DFT results

| Compound | Symmetry | System | Method | Remark | Result |
|---|---|---|---|---|---|
| SrScMg2In4 | R-3m, #166 | - | r2SCAN | - | main component Vzz of the EFG tensor at Sr 0.02 ×10²¹ V/m²; main component Vzz of the EFG tensor at Sc -1.61 ×10²¹ V/m²; asymmetry parameter of the electric field gradient at Sc 0.00; Sc quadrupolar coupling constant CQ (absolute value) 8.58 MHz; highest Sc NQR frequency 1.84 MHz; main component Vzz of the EFG tensor at Mg 0.86 ×10²¹ V/m² |
| IrIn5 | Pmma | - | r2SCAN | - | ρλ figure of merit along the worst transport axis 30.2 ×10⁻¹⁶ Ω m² |
| BaRh3Zn2 | P6/mmm, #191 | - | r2SCAN | metallic, and in good metals electrons carry most of the heat | ratio of bulk modulus to shear modulus 2.37; longitudinal wave velocity 4.58 km s⁻¹; transverse wave speed cT 2.38 km s⁻¹; Debye-averaged speed of sound 2.67 km s⁻¹; Debye temperature 303 K; minimum lattice thermal conductivity 0.76 W/m·K |
| Fe4GeO8 | C2/m, #12 | - | r2SCAN+U | - | average volume of iron atoms by Bader partitioning 8.5 Å^3; average volume of germanium atoms by Bader partitioning 6.4 Å^3; average volume of oxygen atoms by Bader partitioning 13.3 Å^3 |
| AgAu14Sn | P4/mmm | 119Sn Mössbauer spectrum | r2SCAN | - | δ(Sn) relative to CaSnO3 or SnO2 2.00 mm/s; QS(Sn) -0.13 mm/s; main component Vzz of the EFG tensor at Sn 1.62 ×10²¹ V/m²; asymmetry parameter of the electric field gradient at Sn 0.00 |
| Ca3NbO6 | R-3, #148 | - | r2SCAN | - | Nb 4d electron count per atom (filled states) 2.5; DOS-weighted average of E − EF over occupied Nb 4d states -3.08 eV; O 2p electron count per atom (filled states) 5.1; DOS-weighted average of E − EF over occupied O 2p states -1.52 eV |
| CsZn5Cl11 | C2/m, #12 | - | r2SCAN + SOC | - | r2SCAN-calculated gap including spin-orbit effects 4.46 eV |
| Y4Au3Zn | Pmm2, #25 | - | r2SCAN | - | Y 4d electron count per atom (filled states) 2.2; DOS-weighted average of E − EF over occupied Y 4d states -2.14 eV; Au 5d electron count per atom (filled states) 9.5; DOS-weighted average of E − EF over occupied Au 5d states -5.18 eV; Zn 3d electron count per atom (filled states) 9.9; DOS-weighted average of E − EF over occupied Zn 3d states -7.34 eV |